wurtzite ZnO (P63mc), Ag on Zn's site, charge 0, spin 1/2, about C3v symmetry, nucleus: Zn with 4 O at 1.95 to 1.98 Å, 3.23 Å from the atom with the most spin, mean of 3 alike | hybrid DFT (HSE06) (remark: the isotropic part lacks core polarization) | ⁶⁷Zn HFC tensor eigenvalue of least magnitude -1.91 MHz | zinc-67 hyperfine interaction along the principal axis of intermediate coupling strength -3.44 MHz | principal component of A(⁶⁷Zn) with the largest absolute value -3.72 MHz